Computed values

The (11$\bar{2}$0) surface of rhombohedral ordered Cs$_{0.5}$K$_{0.5}$Br in R$\bar{3}$m (d$_{slab}$ = 9.9 Å) was studied in PBE+D3(BJ), where its E$_{vac}$ − E$_{CBM}$ equals 1.60 eV.

rhombohedral Hf$_{2}$TiSe$_{6}$ in R$\bar{3}$ was studied in PBE+D3(BJ), where its ΔE$_{f}$ equals -1.25 eV per atom.

Within GGA-PBEsol, KLaSiCO6 in Pmn21 is found to have a ΔE$_{f}$ of -2.42 eV per atom.

GaAl5P3As3 in P3m1 was studied in PET-OMAD-S (machine-learned potential), where its bulk modulus equals 75 GPa.

Within DFT-LDA, Ge$_{\mathrm{Sb}}$ in monoclinic Ga$_{4}$Al$_{2}$As$_{5}$Sb in Pm (substitution level 1/4) (remark: doubtful: it includes the strain energy of another functional's geometry) is found to have a ΔE$_{sub}$ of 0.63 eV.

The (111) surface of beta-Co (d$_{slab}$ = 12.0 Å) was studied in GGA-PBEsol, where its average nearest-neighbor distance equals 2.406 Å, its z$_{max}$ − z$_{min}$ of the slab's atomic positions equals 9.916 Å and its min. internuclear distance equals 2.396 Å.

rhombohedral Hf$_{3}$ZrMo$_{2}$N$_{6}$ in R3 was studied in r²SCAN, where its ΔE$_{f}$ equals -1.15 eV per atom.

Within PBE+D3(BJ), Si substituting for Al (site 1 of 2) in ZnAl2Se2Te2 in C2 (10% Si) (remark: doubtful: the moment doesn't fit the electron count, so bands are partly filled on this k-mesh) is found to have a net μ$_{spin}$ per cell of 0.778 μB and a maximum atom-resolved spin moment of 0.125 μB.

orthorhombic RhIrO$_{4}$ in Cmmm was studied in GGA-PBE, where its density of states N(E) averaged over approximately E$_{F}$ ± 0.2 eV equals 0.517 states/eV per atom.

Within SCC-DFTB (tight binding), the (001) surface of Si-II (d$_{slab}$ = 6.6 Å) is found to have a density of states N(E) averaged over approximately E$_{F}$ ± 0.2 eV of 0.342 states/eV per atom.

Within GGA-PBEsol, the (11-20) surface of Sn2SeTe in R-3m (8.7 Å film) is found to have a calculated band gap E$_{g}$ of 0.50 eV.

The (101) surface of tetragonal La$_{2}$BiO$_{2}$ in I4/mmm (d$_{slab}$ = 7.7 Å) was studied in GGA-PBEsol, where its surface energy equals 0.83 J m⁻².